Fe4Si [I4/m, No. 87]
functional: r2SCAN
ε_misfit on InP(001) (best match with symmetry retained): 7.7 %
minimal coincident interface area (MCIA) with InP(001) at 2% tolerance: 140 Å²
misfit strain ε on the InP(001) substrate (optimal simple match with symmetry preserved): 7.7 %
strain ε at the optimal simple lattice match with InP(001): 7.7 %